Computed values

crystal; space group; system; method; remark; result
beta-Ga2O3; C2/m; C on O's site next to Fe on Ga's site, charge +1, spin 2, on the Ga site with 6 O at a mean 2.00 Å and the O site with 3 Ga at a mean 1.87 Å, about Cs symmetry, nucleus: Ga with 6 O at 1.93 to 2.08 Å, 3.08 Å from the atom with the most spin, mean of 2 alike; PBEsol on HSE06 geometries; may be spin-contaminated; "C_Q(⁶⁹Ga) 11.2 MHz; spin density integrated over the atom's Voronoi cell 0.006 electrons"
unsupported 6-cation-layer Hf0.5Zr0.5O2 (001) slab cleaved from the monoclinic P21/c phase; -; 2×1 cell with Hf and Zr in alternating planes, unpassivated surfaces, 2 Sm replacing Hf and 1 O vacancy per 53-Å² cell, dopants in the outer cation layer at the side with the lower vacuum level before doping; r2SCAN+rVV10; not checked against measurements; "layer-resolved mean bond-vector change on doping, cation layer 1 from the higher-E_vac face of the pristine film 0.01 angstrom; layer-resolved mean bond-vector change on doping, cation layer 2 from the higher-E_vac face of the pristine film 0.03 angstrom; layer-resolved mean bond-vector change on doping, cation layer 3 from the higher-E_vac face of the pristine film 0.06 angstrom; layer-resolved mean bond-vector change on doping, cation layer 4 from the higher-E_vac face of the pristine film 0.11 angstrom; layer-resolved mean bond-vector change on doping, cation layer 5 from the higher-E_vac face of the pristine film 0.25 angstrom; layer-resolved mean bond-vector change on doping, cation layer 6 from the higher-E_vac face of the pristine film 0.84 angstrom"
amorphous multicomponent oxide with In, Ga and Zn cations in a mole ratio of 1:2:1; -; "O atom (bonded to 2 In, 1 Ga and 1 Zn; 2.27 Å from the defect) at an O vacancy with one H 2.3 Å away (charge -1; as H on metal; the missing O was bonded to 1 In, 2 Ga and 1 Zn; the metals nearest to the vacant site are Ga at 1.6 Å, In at 1.7 Å, Ga at 2.5 Å, Zn at 2.6 Å and In at 3.7 Å)"; r2SCAN meta-GGA; "such values missed their lab check; a learned potential made the glass; metals trap two of the electrons, and in HSE06 such forms are almost never as stable as charge +1"; "C_Q (e²qQ/h) of ¹⁷O -3.60 MHz; asymmetry parameter of the nuclear quadrupole interaction 0.69"
Si-Si bond of the silicon cluster model SiH3-SiH3 undergoing oxidation by HO2⁻ in aqueous solution; -; explicit solvation by 6 extra waters, 1 molar etchant, oxidation in more than one elementary step; LC-ωPBE-D3(BJ)/SMD//B3LYP-D4; this method missed its lab check; "activation free energy at 25 °C (largest rise from the reactants or any earlier minimum) 92.8 kJ/mol; log10 of the Eyring rate constant per bond (s⁻¹) at 25 °C and 1 M etchant -3.5"
CSi; No. 186; He interstitial at the Si core of the vacancy-type Frank partial, 4H, 1/4[0001] Burgers vector, ⟨11-20⟩ line, (0001) fault, lowest core configuration found, one defect per 12.3 Å of dislocation line; HSE06 on r2SCAN geometries; "the same calculation in r2SCAN missed its lab check in Si; the clean core has a lower form, which was corrected for"; "defect–dislocation interaction energy, attraction counted as positive, Fermi energy 0.59 eV above the valence band edge 1.85 eV; defect–dislocation interaction energy, attraction counted as positive, Fermi energy 2.27 eV above the valence band edge 1.38 eV"
single Co interstitial in densified amorphous SiO2; -; in charge state +2, E_F = (E_VBM + E_CBM)/2, averaged over the most favourable site per cell; r2SCAN+rVV10 on r2SCAN geometries; "not checked against measurements; the glass is a bond-switching model"; "solution energy relative to bulk Co 3.27 eV; solution energy referenced to the isolated Co atom -1.62 eV"
Si-Si bond cleavage in SiH(SiH3)2-SiH3 (a cluster model of silicon) by F⁻ in aqueous solution; -; +1 explicit H2O, [etchant] = 1 M, associative route; r2SCAN-D4/SMD//B3LYP-D4; "this method missed its lab check; with so few waters the separated reactants lie too high, so the etchant seems too reactive"; "ΔG(separated reactants → reactant complex) at 25 °C 17.7 kJ/mol; ΔG for forming the first intermediate, an adduct, from the separate reactants at 25 °C 13.3 kJ/mol; relative Gibbs energy of TS2 (Si-Si cleavage, 25 °C, separated reactants = 0) 79.1 kJ/mol; relative free energy of the bond-cleaved second intermediate bearing a new group on its center (25 °C, sum of isolated reactants set to zero) 66.0 kJ/mol; ΔG(25 °C) for separated reactants → TS3 (H transfer accompanying Si–O formation) 68.3 kJ/mol; ΔG(separated reactants → product complex) at 25 °C -34.7 kJ/mol"
bixbyite Dy2O3; -; interstitial titanium atom; HSE06 hybrid DFT; "a lower state may be missing; less sure for a partly filled d or f shell; the host's gap may be too narrow; this method missed its lab check"; "transition level (4+/3+) above E_v 2.44 eV; transition level (4+/3+) below E_c 3.02 eV; triple donor level (3+/2+) above E_v 2.92 eV; triple donor level (3+/2+) below E_c 2.54 eV; double donor level (2+/1+) above E_v 4.07 eV; double donor level (2+/1+) below E_c 1.39 eV"